First-principles data

r²SCAN+SOC gives LaZnAl [C2/m] (remark: doubtful: it includes the strain energy of another functional's geometry) a formation energy per atom of -0.48 eV per atom.